Formula, Symmetry, Theory, Mass density [g/cm^3], Energy relative to competing phases [meV per atom], Atomisation energy per atom [eV/atom], Total density of states (TDOS) at E_F [per eV per atom]
Ca3O2, P4/nmm, r2SCAN meta-GGA, 2.72, 35, 4.93, 0.05